Calculated properties

bare W(110), surface W atom (bonded to H and 10 W; level with the adsorbate-free surface's top heavy atom) beside intact adsorbed SiMe3(NHSiMe3), coverage 0.88 per nm² / RPBE ΔSCF on r²SCAN+rVV10 geometries (remark: its lab check passed, but had no case like this; at best metastable, as a reacted form is lower) / core-level W 4f7/2 binding energy (from the Fermi level, calibrated to one measured line) 31.17 eV / core-level W 4f7/2 binding-energy shift (relative to the substrate's own line) -0.22 eV